{"compound": "LiFeAs", "system": "(100) film, about 8 Å thick", "method": "GGA-PBE", "DOS within ~0.2 eV of E_F [states/eV per atom]": 0.634, "spin polarisation of the electronic states near the Fermi level [%]": -25.50, "maximum spin magnetic moment on a single atom [μ_B]": 2.127}
{"compound": "Nb2AsP", "space_group": "Imm2", "system": "(010) surface, 6.8 Å film", "method": "GGA-PBE", "DOS within ~0.2 eV of E_F [states/eV per atom]": 0.562}
{"compound": "NbAl₃", "system": "film, in (100) orientation,, roughly 8 angstroms thick", "method": "GGA-PBE", "DOS within ~0.2 eV of E_F [states/eV per atom]": 0.605}
{"compound": "ScZrCu₂", "space_group": "P4/mmm", "system": "(110)-oriented surface, 6.8 Å thick film", "method": "GGA-PBE", "DOS within ~0.2 eV of E_F [states/eV per atom]": 1.152}
{"compound": "C49 ZrSi₂", "system": "(001)-oriented surface, 11.0 Å thick film", "method": "PBE+rVV10L", "DOS within ~0.2 eV of E_F [states/eV per atom]": 0.285}
{"compound": "HfWC", "space_group": "P3m1", "system": "(11-20)-oriented surface, 4.6 Å thick film", "method": "PW91", "DOS within ~0.2 eV of E_F [states/eV per atom]": 0.572}
{"compound": "Ru2IrNi2Al5", "space_group": "P4mm", "method": "GGA-PBE", "DOS within ~0.2 eV of E_F [states/eV per atom]": 0.443}
{"compound": "CaPd₂As₂", "system": "film, in (100) orientation,, approximately 9 Å thick, indexed in the ordered unit cell, with Sb on the outermost As sites", "method": "r²SCAN", "DOS within ~0.2 eV of E_F [states/eV per atom]": 0.477}